With r2SCAN+U+rVV10, we obtain for Br6CuOs [C2/m] a mean Bader basin volume V_Bader of Cu of 12.7 Å^3, a mean Bader basin volume V_Bader of Os of 15.5 Å^3 and a mean Bader basin volume V_Bader of Br of 31.2 Å^3.